Computed values

Compound, Symmetry, Functional, "Electrons per atom (filled shells, Se 4p)", "Band centre from the Fermi level (filled shells, Se 4p) [eV]"
Ag₃MnCr₂Se₆, "C2/m, No. 12", DFT-r2SCAN, 4.8, -3.13